Computed values

With r2SCAN+rVV10, we obtain for LiSrBi [Pnma] a lowest optical vibration at Γ of 51 cm⁻¹, a highest vibration at Γ, with the longitudinal shift of 332 cm⁻¹ and a mean frequency of the polar vibrations of 101 cm⁻¹.

With r2SCAN+rVV10, we obtain for NaAuTe [Pnma] a lowest optical vibration at Γ of 24 cm⁻¹ and a highest vibration at Γ, with the longitudinal shift of 196 cm⁻¹.